First-principles data

Sn2S3Te, Bi substituting for Sn (next to 4 S and 2 Te) in a sheet, 1 in 12 by PBEsol (remark: doubtful: the moment doesn't fit the electron count, so bands are partly filled on this k-mesh) -> cell spin magnetic moment 0.505 μ_B, max. atomic spin moment m_s 0.064 μ_B
wolframite-type scandium orthotantalate, substitutional Ag impurity at the Sc site (Ag_Sc), 25% Ag doping by mBEEF -> cell spin magnetic moment 2 μ_B, max. atomic spin moment m_s 0.807 μ_B
ZrSnS₂Se₂ (#164), substitutional Sb impurity at the Sn site (Sb_Sn), 1-in-4 replacement by B3LYP (remark: doubtful) -> cell spin magnetic moment 0.500 μ_B, max. atomic spin moment m_s 0.092 μ_B
Mg2C3 (Pnnm), Li substituting for Mg, 1 in 16 by HSE06 (remark: doubtful) -> cell spin magnetic moment 0.249 μ_B, max. atomic spin moment m_s 0.028 μ_B
CsLa₂CuSe₄ (#63), neutral interstitial La (Laᵢ), 32-atom simulation cell by vdW-DF2 -> cell spin magnetic moment 1.062 μ_B, max. atomic spin moment m_s 0.271 μ_B
InGaAl₂O₆ (#160), substitutional Pb impurity at the In site (Pb_In), 1-in-4 replacement by RS-DDH (remark: doubtful) -> cell spin magnetic moment 0.500 μ_B, max. atomic spin moment m_s 0.151 μ_B
barium nickel trioxide (#186), substitutional vanadium impurity at the Ni site, 1-in-6 replacement by r²SCAN -> cell spin magnetic moment 1 μ_B, max. atomic spin moment m_s 0.793 μ_B
magnesium diiodide (#156), substitutional S impurity at the I site (S_I) (site 3 of 6), 1-in-24 replacement by rVV10 -> cell spin magnetic moment 1 μ_B, max. atomic spin moment m_s 0.469 μ_B
MgAc2O4 (I4/mmm), P substituting for O (next to 2 Mg), 1 in 20 by AM05 -> cell spin magnetic moment 1 μ_B, max. atomic spin moment m_s 0.283 μ_B
Li₉NS₃ (#221), substitutional Cd impurity at the Li site (Cd_Li) (8-fold site), 1-in-36 replacement by r²SCAN -> cell spin magnetic moment 1 μ_B, max. atomic spin moment m_s 0.104 μ_B
BaMnCO₃F₂ (#176), substitutional Sr impurity at the Ba site (Sr_Ba), 1-in-6 replacement by r²SCAN -> cell spin magnetic moment 30 μ_B, max. atomic spin moment m_s 4.305 μ_B
Al₂SnWO₈ (#8), neutral interstitial Al (Alᵢ), 36-atom simulation cell by PBEsol (remark: doubtful) -> cell spin magnetic moment 1 μ_B, max. atomic spin moment m_s 0.216 μ_B
Pb₃Sn₃S₄Se₂ (#156), neutral Pb-on-Se antisite defect (Pb_Se) (next to 6 Sn), 36-atom simulation cell by WC (remark: doubtful) -> cell spin magnetic moment 0.444 μ_B, max. atomic spin moment m_s 0.144 μ_B
Sr3NBi (Pm-3m), Si substituting for N, 1 in 7 by HSE06 (remark: doubtful) -> cell spin magnetic moment 0.500 μ_B, max. atomic spin moment m_s 0.230 μ_B
Ti₂CoPd (#123), substitutional Ta impurity at the Ti site (Ta_Ti), 1-in-16 replacement by PBEsol (remark: doubtful) -> cell spin magnetic moment 2.2 μ_B
chalcopyrite ZGP, substitutional Ni impurity at the Zn site (Ni_Zn), 1-in-8 replacement by HSE06 (remark: doubtful) -> cell spin magnetic moment 0.250 μ_B, max. atomic spin moment m_s 0.265 μ_B
In₇PAs₄Sb₂ (#160), neutral vacant In site (Va_In) (site 3 of 7), 42-atom simulation cell by HSE06 (remark: doubtful) -> cell spin magnetic moment 0.500 μ_B, max. atomic spin moment m_s 0.094 μ_B
Ba₃CaRu₂O₉ (#194), substitutional F impurity at the O site (F_O) (next to 1 Ru), 1-in-18 replacement by r²SCAN (remark: not the ground state; doubtful: the moment doesn't fit the electron count, so bands are partly filled on this k-mesh) -> cell spin magnetic moment 7.456 μ_B, max. atomic spin moment m_s 1.417 μ_B
Cd₄Hg₄S₅Te₃ (#6), substitutional Sb impurity at the Te site (Sb_Te) (site 1 of 3), 1-in-6 replacement by PBEsol (remark: doubtful: the moment doesn't fit the electron count, so bands are partly filled on this k-mesh) -> cell spin magnetic moment 0.667 μ_B, max. atomic spin moment m_s 0.146 μ_B
Sc3InN4 (Cmmm), neutral Sc vacancy (site 2 of 3), 32-atom cell by PBEsol (remark: doubtful: the moment doesn't fit the electron count, so bands are partly filled on this k-mesh) -> cell spin magnetic moment 1.594 μ_B, max. atomic spin moment m_s 0.166 μ_B
Rb2GeF6 (P63mc), Ra substituting for Rb (site 1 of 2), 1 in 8 by N12 (remark: doubtful: the moment doesn't fit the electron count, so bands are partly filled on this k-mesh) -> cell spin magnetic moment 0.889 μ_B, max. atomic spin moment m_s 0.318 μ_B
nickel(II) orthosilicate spinel, substitutional Ti impurity at the Si site (Ti_Si), 1-in-4 replacement by r²SCAN -> cell spin magnetic moment 16 μ_B, max. atomic spin moment m_s 1.673 μ_B
ZrNbMn₄ (#216), substitutional Pb impurity at the Nb site (Pb_Nb), 1-in-4 replacement by HSE06 (remark: doubtful) -> cell spin magnetic moment 52.02 μ_B
In4NAs3 (P-4m2), neutral N interstitial, 32-atom cell by PBEsol (remark: doubtful) -> cell spin magnetic moment 0.185 μ_B, max. atomic spin moment m_s 0.043 μ_B
wurtzite indium(III) phosphide, substitutional Nb impurity at the In site (Nb_In), 1-in-18 replacement by M05-2X -> cell spin magnetic moment 2 μ_B, max. atomic spin moment m_s 1.430 μ_B
α-tellurium(IV) oxide, substitutional P impurity at the O site (P_O), 3.12% P doping by r²SCAN -> cell spin magnetic moment 1 μ_B, max. atomic spin moment m_s 0.474 μ_B
Pb2CoWO6 (C2/m), Fe substituting for Co, 1 in 4 by r²SCAN (remark: not the ground state) -> cell spin magnetic moment 13 μ_B, max. atomic spin moment m_s 3.707 μ_B
Hg₅ZnS₆ (#156), substitutional Ag impurity at the Hg site (Ag_Hg) (site 2 of 5), 1-in-20 replacement by PBEsol (remark: doubtful: the moment doesn't fit the electron count, so bands are partly filled on this k-mesh) -> cell spin magnetic moment 0.553 μ_B, max. atomic spin moment m_s 0.067 μ_B
YMoN3 (C2/c), V substituting for Mo, 1 in 8 by PBEsol -> cell spin magnetic moment 0.926 μ_B, max. atomic spin moment m_s 0.271 μ_B
dicalcium manganate (#64), neutral vacant O site (Va_O) (6-fold site), 28-atom simulation cell by PBEsol (remark: not the ground state; doubtful: the moment doesn't fit the electron count, so bands are partly filled on this k-mesh) -> cell spin magnetic moment 13.28 μ_B, max. atomic spin moment m_s 3.162 μ_B
Na₂CoS₂ (#72), substitutional Sb impurity at the S site (Sb_S), 1-in-12 replacement by HISS -> cell spin magnetic moment 17 μ_B, max. atomic spin moment m_s 2.507 μ_B
MgCd₂S₃ (#8), neutral vacant Cd site (Va_Cd) (site 2 of 4), 36-atom simulation cell by LDA (remark: doubtful: the moment doesn't fit the electron count, so bands are partly filled on this k-mesh) -> cell spin magnetic moment 1.563 μ_B, max. atomic spin moment m_s 0.162 μ_B